{"compound": "UNi₄Pt", "space_group": "R3m, #160", "method": "r2SCAN-L", "remark": "doubtful: it includes the strain energy of another functional's geometry", "energy of mixing from UPt5 and UNi5 in the F-43m structure [meV/atom]": 3.428}
{"compound": "Pd₄CuSn", "space_group": "C2/m, #12", "system": "(010)-oriented surface, 8.6 Å thick layer", "method": "DFT-r2SCAN", "surface energy [J/m²]": 1.52}
{"compound": "Cu₄Tl₃InTe₈", "space_group": "C2, #5", "method": "DFT-PBEsol", "energy of mixing from CuInTe2 and CuTlTe2 in the I-42d structure [meV/atom]": 0.628}
{"compound": "Ba₂MgAu", "space_group": "R3m, #160", "system": "(112̄0)-oriented surface, 4.7 Å thick layer", "method": "SCAN+rVV10", "remark": "doubtful", "density of states within about 0.2 eV of the Fermi level [states/eV per atom]": 0.865}
{"compound": "MnAlSi", "space_group": "I4mm, #107", "system": "point defect Bi_Si, 1 of 16 replaced", "method": "DFT-PBEsol", "net spin moment of the cell [μB]": 0.963, "largest spin moment on one atom [μB]": 0.136}
{"compound": "Ru₂NiCuAl₂", "space_group": "P4mm, #99", "system": "neutral point defect Ni_Al (8-fold site), 24-atom simulation cell, with respect to the elemental phases", "method": "PET-OMat-S (machine-learned potential)", "formation energy [eV]": 1.65}
{"compound": "ordered CuGaTe₁.₅S₀.₅", "space_group": "C2, #5", "method": "DFT-r2SCAN", "median energy of the optical transitions [eV]": 3.812, "energy of mixing from CuGaTe2 and CuGaS2 in the I-42d structure [meV/atom]": 30.65}
{"compound": "Hf₃Al₂", "space_group": "P4₂/mnm, #136", "method": "DFT-r2SCAN", "volume [Å³ per atom]": 19.6}
{"compound": "PbZrF6", "system": "(110) film, about 9 Å thick, with Br for the outermost F", "method": "MGGAC", "calculated band gap [eV]": 4.18}
{"compound": "1T-titanium(IV) selenide", "method": "vdW-DF3-opt1", "density of states within about 0.4 eV of the Fermi level [states/eV per atom]": 0.344}
{"compound": "Sr₂SbSnAs", "space_group": "P1̄, #2", "system": "neutral point defect V_Sn, 30-atom simulation cell, with respect to the elemental phases", "method": "DFT-r2SCAN", "formation energy [eV]": 1.33}
{"compound": "Mg₂LaCo₉", "space_group": "C2/m, #12", "system": "neutral point defect V_Co (12-fold site), cell size N_atoms = 36", "method": "DFT-PBEsol", "density of states within about 0.4 eV of the Fermi level [states/eV per atom]": 1.192, "spin polarisation near the Fermi level [%]": -62.29, "net spin moment of the cell [μB]": 35.65, "largest spin moment on one atom [μB]": 1.630}
{"compound": "MnGa2O4", "space_group": "C2/m", "system": "(010) surface, 6.0 Å film", "method": "r2SCAN+rVV10", "remark": "not the ground state", "net magnetic moment [μB per atom]": 0.71}
{"compound": "Ge₅Se₆", "space_group": "C2/m, #12", "method": "DFT-r2SCAN", "density of states within about 0.4 eV of the Fermi level [states/eV per atom]": 0.402}
{"compound": "SrPdMnGe2", "space_group": "I-4m2", "system": "neutral Pd-on-Ge antisite, 25-atom cell, from the pure elements", "method": "DFT-PBEsol", "formation energy [eV]": 0.82}
{"compound": "KSrCaBiO₅", "space_group": "Imm2, #44", "method": "DFT-r2SCAN", "remark": "doubtful: the cell and its end members may not have kept one structure", "energy of mixing from KSr2BiO5 and KCa2BiO5 in the Immm structure [meV/atom]": 8.924}
{"compound": "RhCo₂NiAl₄", "space_group": "R3̄m, #166", "system": "point defect Pb_Al (8-fold site), 3.57% Pb substitution", "method": "DFT-r2SCAN", "density of states within about 0.4 eV of the Fermi level [states/eV per atom]": 0.266, "spin polarisation near the Fermi level [%]": 27.03, "net spin moment of the cell [μB]": 13.65, "largest spin moment on one atom [μB]": 1.033}
{"compound": "Pt₃Ag₇", "space_group": "Pmm2, #25", "system": "(110)-oriented surface, 6.9 Å thick layer", "method": "DFT-HSE06", "remark": "doubtful: it includes the strain energy of another functional's geometry", "surface energy [J/m²]": 0.97}
{"compound": "BaIrIn₂", "space_group": "R3m, #160", "system": "(112̄0)-oriented surface, 9.3 Å thick layer", "method": "DFT-r2SCAN", "work function [eV]": 3.24}
{"compound": "Rb2PdH2", "space_group": "I4/mmm", "system": "(100) surface, 10.6 Å film", "method": "optPBE-vdW", "remark": "doubtful: it includes the strain energy of another functional's geometry", "surface energy [J/m²]": 0.57}
{"compound": "RbScS2", "space_group": "R-3m", "system": "(11-20) surface, 11.4 Å film", "method": "DFT-HSE06", "surface energy [J/m²]": 0.48}
{"compound": "TiTaCu2Ge4", "space_group": "P4mm", "system": "neutral Ta vacancy, 32-atom cell, from the pure elements", "method": "r2SCAN+D3(BJ)-ATM+SOC", "formation energy [eV]": 2.44}
{"compound": "Sc₆PtP₂Se₃", "space_group": "P1̄, #2", "system": "neutral point defect V_Se (site 2 of 2), cell size N_atoms = 36", "method": "rev-vdW-DF2", "density of states within about 0.4 eV of the Fermi level [states/eV per atom]": 0.565}
{"compound": "Ni4Ga3Ge", "space_group": "R3", "system": "neutral Ga-on-Ni antisite (next to 6 Ga, 1 Ge and 6 Ni), 32-atom cell", "method": "DFT-r2SCAN", "density of states within about 0.4 eV of the Fermi level [states/eV per atom]": 0.320}